Task: estimate the DFT-r2SCAN result for Au on Si's site in diamond cubic Si (Fd-3m) (charge -1) (remark: such values missed their lab check; the ground state's spin is unsure; one k-point can split like atoms by about 0.3 eV; the frozen core may make Si's shifts 10 to 20% too large).
Answer: Si 2p binding energy shift relative to defect-free bulk in the initial-state approximation (single atom 3.9 Å from the defect centre) -0.45 eV and initial-state Si 2p core-level shift (CLS) in binding energy vs. pristine bulk, mean over 3 atoms 4.0 Å from the defect centre -0.43 eV